Calculated properties

- TiWO4 [Cmmm]: r²SCAN+U volumetric mass density 7.41 g/cc, ΔE vs. competing phases 20 meV/atom
- Li3BC2 [P-3m1]: vdW-DF-cx calculated energy gap 0.0 eV
- tetragonal HgCdS$_2$ [P$\bar{4}$m2], temperature: 300, mass of: Hg, mass: 112.4: Boltzmann equation in r²SCAN+rVV10, with Hg's mass set to 112.4 Tr(κ$_{ph}$)/3 at T = 300 K from the phonon Boltzmann equation at the r2SCAN level, with one atomic species assigned a different mass 1.17 W/m-K, lattice thermal conductivity along the most conductive direction at 300 K (BTE, r2SCAN, atomic mass of one element changed) 1.25 W/m-K, κ$_{lat}$ along the lowest-conductivity axis (T = 300 K, BTE, r²SCAN, mass of one atomic species changed) 1.00 W/m-K, r2SCAN-BTE phonon thermal conductivity anisotropy factor (highest/lowest direction) at 300 K after changing the atomic mass of one element 1.25, direction-averaged κ$_L$ at 300 K without isotope scattering (r2SCAN phonon BTE, modified atomic mass for one element) 1.17 W/m-K, average phonon linewidth-to-frequency ratio at 300 K from the r2SCAN Boltzmann transport equation with the mass of one element modified 5.87 %
- orthorhombic MgHfSb$_2$O$_8$ [Cmmm]: DD-r²SCANH with spin-orbit coupling calculated energy gap 4.8 eV